- bare tungsten(110), MoCl5 adsorbed on a full inhibitor layer of tris(dimethylamino)(methyl)silane (bound by SiMe(NMe2)3 → SiC5H15N2* + C2H6N*; 1.3 per nm²), less one molecule per cell,, 1.48 nm² slab cell, gas phase at 10 Pa: transition-state theory on rev-vdW-DF2//r2SCAN+rVV10 (remark: not checked against measurements; with estimated vibrations) log10 of the equilibrium fractional coverage by the intact molecule at 400 °C, ignoring reactions 0.0
- B20 CoSi (space group P213), Al on Si's site: DFT-PBEsol (remark: not checked against measurements) minimum principal component of the elastic dipole tensor (positive = expansive) 2.4 eV, median of the three elastic dipole tensor eigenvalues (positive when the crystal tends to expand) 2.4 eV, largest principal value of the elastic dipole tensor (positive for lattice expansion) 5.1 eV
- [Ru(NH<sub>3</sub>)<sub>4</sub>(H<sub>2</sub>O)<sub>2</sub>]³⁺(aq) ⇌ [Ru(NH<sub>3</sub>)<sub>4</sub>(OH)(H<sub>2</sub>O)]²⁺(aq) + H⁺(aq): PBE0-D3(BJ)/SMD//B3LYP-D4 with no outer waters and a literature proton hydration energy (remark: the same calculation in ωB97M-V/SMD missed its lab check; the method's mean absolute error on like measurements is 4.1 log units) pK_a at 25 °C 0.6
- O-vacancy defect near the interface between Al<sub>2</sub>O<sub>3</sub> and Al<sub>0.25</sub>Ga<sub>0.75</sub>N(0001), depth 3.9 Å in a-Al<sub>2</sub>O<sub>3</sub> from interface 2 with the N face (000-1) of Al<sub>0.25</sub>Ga<sub>0.75</sub>N, site with 4 Al neighbours: DFT-r2SCAN (remark: one site in one model; a lower structure may be missing; the same calculation in HSE06 missed its lab check) U_eff (q = +1) -1.07 eV